First-principles data

At the DFT-r2SCAN level, Y2IrGe [P21/m] shows a bulk modulus K of 96 GPa.
According to DFT-r2SCAN, Ca3GeSi2O9 [P-1] has a bulk modulus K of 96 GPa.
At the r²SCAN+rVV10 level, ordered Hf0.5Zr0.5Tc [Fm-3m] shows a bulk modulus K of 194 GPa.
According to DFT-r2SCAN, Sr3LaAl3TaO12 [Amm2] has a bulk modulus K of 186 GPa.
According to DFT-r2SCAN, Zr4PbC2 [Cmcm] has a bulk modulus K of 152 GPa.
At the DFT-r2SCAN level, La8Pt17Sb14 [I4cm] shows a bulk modulus K of 116 GPa.
According to DFT-r2SCAN, WGeAs [C2/m] has a bulk modulus K of 160 GPa.
At the DFT-r2SCAN level, Y2(CN2)3 [C2/m] shows a bulk modulus K of 109 GPa.
According to r²SCAN+U, Cu15Mg8CrO32 [C2/m] has a bulk modulus K of 98 GPa.
According to r²SCAN+U+rVV10, Ni3Ge2O5(OH)4 [P31m] has a bulk modulus K of 69 GPa.
According to r²SCAN+rVV10, CoGa15Bi8P8 [C2] has a bulk modulus K of 63 GPa.
According to r²SCAN+rVV10, InSn2Br5 [I4/mcm] has a bulk modulus K of 19 GPa.
At the DFT-r2SCAN level, In2BiTe [P-3m1] shows a bulk modulus K of 22 GPa.
According to DFT-PBEsol, Hf3OsCu2 [P-3m1] has a bulk modulus K of 168 GPa.
At the r²SCAN+rVV10 level, ScSbTe3 [P21/m] shows a bulk modulus K of 28 GPa.
According to DFT-r2SCAN, BaGd2NiO5 [Immm] has a bulk modulus K of 140 GPa.